CoSi2 (space group Fm-3m), Rh on Co's site | DFT (r2SCAN) (remark: not checked against measurements) | defect formation energy relative to the lowest-energy Rh site at the Co-rich limit where a native defect becomes spontaneous 0.00 eV | defect formation energy relative to the lowest-energy Rh site at the Si-rich limit where a native defect becomes spontaneous 0.00 eV | ΔE$_{f}$ relative to the most stable Rh site (midpoint chemical potentials) 0.00 eV
MoSi$_{2}$ (space group I4/mmm), Rh-for-Si substitution ($\mathrm{Rh_{Si}}$) | DFT (r2SCAN) (remark: not checked against measurements) | defect formation energy relative to the lowest-energy Rh site at the Mo-rich limit where a native defect becomes spontaneous 0.00 eV | defect formation energy relative to the lowest-energy Rh site at the Si-rich limit where a native defect becomes spontaneous 6.81 eV | ΔE$_{f}$ relative to the most stable Rh site (midpoint chemical potentials) 2.39 eV
CuAl$_{2}$ (space group I4/mcm), Rh-for-Cu substitution ($\mathrm{Rh_{Cu}}$) | DFT (r2SCAN) (remark: not checked against measurements) | defect formation energy relative to the lowest-energy Rh site at the Cu-rich limit where a native defect becomes spontaneous 0.00 eV | defect formation energy relative to the lowest-energy Rh site at the Al-rich limit where a native defect becomes spontaneous 0.00 eV | ΔE$_{f}$ relative to the most stable Rh site (midpoint chemical potentials) 0.00 eV
CoSi (space group P213), Rh on Si's site | DFT (r2SCAN) (remark: not checked against measurements; it's magnetic in only some functionals) | defect formation energy relative to the lowest-energy Rh site at the Co-rich limit where a native defect becomes spontaneous 0.76 eV | defect formation energy relative to the lowest-energy Rh site at the Si-rich limit where a native defect becomes spontaneous 4.12 eV | ΔE$_{f}$ relative to the most stable Rh site (midpoint chemical potentials) 2.44 eV